First-principles data

At the DFT (r2SCAN) level, Ru3Pd in P63/mmc, No. 194 shows an E_f of 0.21 eV atom⁻¹.
At the r²SCAN+U level, CdFe4V2O12 in P63/mmc, No. 194 shows an E_f of -1.86 eV atom⁻¹.
According to DFT (r2SCAN), Mg2TaO4 in Pnnm, No. 58 has an E_f of -2.86 eV atom⁻¹.
At the DFT (r2SCAN) level, TmPtScO5 in Pbam, No. 55 shows an E_f of -2.69 eV atom⁻¹.
At the r²SCAN+rVV10 level, AuGaTiS4 in P63mc, No. 186 shows an E_f of -0.82 eV atom⁻¹.
According to DFT (r2SCAN), Zr3Be3Si2B in Cmcm, No. 63 has an E_f of -0.73 eV atom⁻¹.
According to r²SCAN+U, Ni2NbO5 in P2 has an E_f of -1.92 eV atom⁻¹.
At the r²SCAN+rVV10 level, BiPtAlSe4 in C2/m, No. 12 shows an E_f of -0.59 eV atom⁻¹.